First-principles data

formula	symmetry	case	method	remark	result
VMo	P4/nmm	(101) surface, 10.9 Å film	DFT (LDA)	-	electron work function 4.40 eV
CuNiRhTa	I-4m2, no. 119	-	TM	-	average DOS within approximately ±0.4 eV of the Fermi level 0.457 states/eV per atom
SnCdP2 chalcopyrite	-	Sn-site Re, 1 in 10	DFT-r2SCAN	-	total magnetization of the cell 1 μ_B; largest single-site spin moment (m_max) 0.445 μ_B
W7Ta	Pm-3, no. 200	-	BEEF-vdW	-	formation energy from the elements 0.11 eV atom⁻¹
V2TaHfGe2	P4mm, no. 99	Hf-site Zr, 1 in 4	DFT-r2SCAN	-	ΔE_sub -0.14 eV
VW3Cr4	P4/mmm	(110) surface, 4.2 Å film	DFT-HSE06	doubtful: it includes the strain energy of another functional's geometry	surface formation energy 3.67 J m-2
Al3Zn4	P6_3/m, no. 176	neutral Al antisite on the Zn site (next to 3 Al and 9 Zn), 28-atom cell, Al-rich	DFT-r2SCAN	-	formation energy E_f 0.23 eV
AlInPSb	R3m, no. 160	In-site Ge (next to 4 Sb), 1 in 8	DFT (LDA)	doubtful: it includes the strain energy of another functional's geometry	ΔE_sub 0.57 eV